{"compound": "AlAs₂Ga₂InSb₂", "space_group": "Pm, monoclinic", "method": "GGA-PBEsol", "energy of mixing from AlInGa2Sb4 and AlInGa2As4 in the Pm structure [meV/atom]": 23.06}